Calculated properties

Al4AsSb3(11-20) surface (space group P3m1), 10.6 Å film by HSE06 -> ionization energy 5.4 eV
PtSeTe (space group P3m1), neutral Pt-site vacancy (site 3 of 5), 45-atom cell, from the pure elements by r²SCAN (remark: doubtful: it includes the strain energy of another functional's geometry) -> defect formation energy 2.1 eV
FeCoPt (space group P-6m2), (11-20) surface, 4.1 Å film by rev-vdW-DF2+SOC -> net moment 1.7 μB/atom
InGa5Sb6 (space group P2), P substituting for Sb (next to 3 Ga and 1 In), 1 in 12 by HSE06 (remark: doubtful: it includes the strain energy of another functional's geometry) -> substitution energy -0.1 eV
HfTiNi2Cu2Ga2 (space group P-4m2), neutral Ti-site vacancy, 32-atom cell by GGA-PBEsol -> density of states within about 0.4 eV of the Fermi level 0.504 states/eV per atom
Zr2Ti3NbN6 (space group Pm), neutral Zr-on-Ti antisite (site 3 of 3), 24-atom cell by HSE06 -> density of states within about 0.4 eV of the Fermi level 0.309 states/eV per atom
ZnIn2SiO6 (space group R-3), Cd on the Zn site, 1 in 4 by HSE06 -> theoretical widest gap near the Fermi level 3.204 eV, theoretical gap between filled and empty levels 3.204 eV
Ti5CN4(110) surface (space group I4/mmm), 4.2 Å film by HSE06 -> work function 2.6 eV
Mg4SnSiO8 (space group P3m1) by GW (G0W0@r2SCAN) -> theoretical widest gap near the Fermi level 5.739 eV, theoretical gap between filled and empty levels 5.739 eV
ZrTa2MoS8 (space group Pmm2), neutral S-site vacancy (next to 1 Ta and 2 Zr), 24-atom cell by rVV10 -> density of states within about 0.4 eV of the Fermi level 0.500 states/eV per atom, net spin moment of the cell 0.000 μB, largest spin moment on one atom 0.000 μB
BaIrAs2, (001) film, about 11 Å thick (on the ordered crystal's own axes), with Ru for the outermost Ir by HISS -> density of states within about 0.2 eV of the Fermi level 0.288 states/eV per atom
InGaAl8N10 (space group P4/m) by LDA -> volume 9 Å³/atom
BaIrRhGa5 (space group C2/m) by r²SCAN -> density of states within about 0.4 eV of the Fermi level 0.414 states/eV per atom, energy of mixing from BaIr2Ga5 and BaRh2Ga5 in the Immm structure -1.338 meV/atom
SrInBF6 (space group P1), sheet, 2 layers by LDA (remark: doubtful) -> ionization energy 7.5 eV
AgInSeTe (space group R3m), S substituting for Te, 1 in 7 by HSE06 -> substitution energy -0.5 eV
Li2ZnGeSe4 (space group Pc), Ni on the Li site (site 1 of 2), 1 in 8 by GGA-PBEsol -> substitution energy 2.5 eV
Hf2TiSnTe2S6 (space group Pm) by r2SCAN+D3(BJ) -> volume 24 Å³/atom
YCuP(11-20) surface (space group P-6m2), 9.7 Å film by HSE06 -> theoretical band gap 0.0 eV
FrRuF6 (space group R-3m), neutral F interstitial, 24-atom cell by DD-PBE0 -> theoretical widest gap near the Fermi level 6.580 eV, theoretical gap between filled and empty levels 6.580 eV, net spin moment of the cell 10 μB, largest spin moment on one atom 2.011 μB
La4PtNi3 (space group Pmm2) by optB88-vdW -> density of states within about 0.4 eV of the Fermi level 0.836 states/eV per atom
Ga2Si2O7 (space group C2/m), Zn substituting for Ga, 1 in 8 by DD-r2SCANH -> theoretical widest gap near the Fermi level 5.807 eV, theoretical gap between filled and empty levels 0.764 eV, net spin moment of the cell 1 μB, largest spin moment on one atom 0.237 μB
HfTiTa2Pt2S12 (space group P1) by LDA (remark: doubtful: it includes the strain energy of another functional's geometry) -> energy of formation -1.1 eV/atom
vanadium tetraphosphide (space group C2/m) by HSE06 -> theoretical band gap 0.0 eV
Mg2CdZn5O8 (space group P3m1), neutral Cd vacancy, 64-atom cell by r²SCAN -> mean outward shift of the defect site's first shell of neighbours -0.006 Å, largest shift of a host atom 1.497 Å